DFT results

DFT-r2SCAN run on Sc-Cu-Ga compound Sc4CuGa3 (No. 25) finished: mean Bader basin volume V_Bader of Sc = 12.7 Å³, mean Bader basin volume V_Bader of Cu = 23.8 Å³, mean Bader basin volume V_Bader of Ga = 25.8 Å³
DFT-r2SCAN run on Sr-Rh-Sn compound SrRhSn3 (No. 107) finished: mean Bader basin volume V_Bader of Sr = 20.4 Å³, mean Bader basin volume V_Bader of Rh = 24.6 Å³, mean Bader basin volume V_Bader of Sn = 27.8 Å³
DFT-r2SCAN run on Li3Ag2Ge3 (lithium silver germanide) (No. 224) finished: mean Bader basin volume V_Bader of Li = 3.7 Å³, mean Bader basin volume V_Bader of Ag = 22.6 Å³, mean Bader basin volume V_Bader of Ge = 24.5 Å³
r2SCAN+U run on Ba4LaMn3O12 (barium lanthanum manganese oxide) (No. 166) finished: mean Bader basin volume V_Bader of Ba = 23.2 Å³, mean Bader basin volume V_Bader of La = 17.6 Å³, mean Bader basin volume V_Bader of Mn = 6.6 Å³, mean Bader basin volume V_Bader of O = 13.5 Å³
DFT-r2SCAN run on Y-Mg-Rh compound YMg4Rh5 (No. 123) finished: mean Bader basin volume V_Bader of Y = 13.5 Å³, mean Bader basin volume V_Bader of Mg = 5.3 Å³, mean Bader basin volume V_Bader of Rh = 24.7 Å³
DFT-r2SCAN run on Ba-Sr-Ca compound Ba10SrCa6 (No. 12) finished: mean Bader basin volume V_Bader of Ba = 52.1 Å³, mean Bader basin volume V_Bader of Sr = 50.8 Å³, mean Bader basin volume V_Bader of Ca = 70.2 Å³
r2SCAN+rVV10 run on SrAs (strontium arsenide) (No. 189) finished: mean Bader basin volume V_Bader of Sr = 21.0 Å³, mean Bader basin volume V_Bader of As = 40.1 Å³
r2SCAN+rVV10 run on KHg2(SO3)Cl3 (No. 36) finished: mean Bader basin volume V_Bader of K = 19.8 Å³, mean Bader basin volume V_Bader of Hg = 23.3 Å³, mean Bader basin volume V_Bader of S = 6.7 Å³, mean Bader basin volume V_Bader of Cl = 29.3 Å³, mean Bader basin volume V_Bader of O = 16.6 Å³
DFT-r2SCAN run on ScFeCo2 (R-3m) finished: mean Bader basin volume V_Bader of Sc = 10.9 Å³, mean Bader basin volume V_Bader of Fe = 13.7 Å³, mean Bader basin volume V_Bader of Co = 14.9 Å³
DFT-r2SCAN run on Mo-Cr-Ir compound MoCr2Ir5 (No. 42) finished: mean Bader basin volume V_Bader of Mo = 12.0 Å³, mean Bader basin volume V_Bader of Cr = 9.4 Å³, mean Bader basin volume V_Bader of Ir = 16.3 Å³
DFT-r2SCAN run on Ca-Ni-Ir compound CaNi4Ir2 (No. 139) finished: mean Bader basin volume V_Bader of Ca = 11.5 Å³, mean Bader basin volume V_Bader of Ni = 12.2 Å³, mean Bader basin volume V_Bader of Ir = 18.0 Å³
DFT-r2SCAN run on PrRh3C (Pm-3m) finished: mean Bader basin volume V_Bader of Pr = 16.9 Å³, mean Bader basin volume V_Bader of Rh = 16.7 Å³, mean Bader basin volume V_Bader of C = 8.2 Å³